Computed values

trigonal Cd₃MgCa₈As₄Te₆ (No. 156)
functional: r2SCAN+rVV10
theoretical density: 4.70 g/cc
signed distance to the hull of all other phases (positive above): 2 meV per atom
crystal binding energy relative to isolated atoms: 3.74 eV atom⁻¹